Computed values

Within r²SCAN+rVV10, the band of the bend of CH bonded to two C and Ru (mixed with the C-C stretch of CH bonded to two C and Ru; the highest in wavenumber of 5 such; 2 modes per cell) at the reacting site before the step O-Ru(C5H5)* + HCOOH → O-Ru(O2CH)* + CpH (earlier: RuCp2 binds at O-H and loses Cp as CpH) on (101)-oriented alpha-cristobalite SiO₂ with 4.9 Q3 Si-OH surface sites per nm² (1.6 nm² surface cell) (remark: not checked against measurements) is found to have an IR intensity per cell with the field normal to the surface of 0.6 km/mol.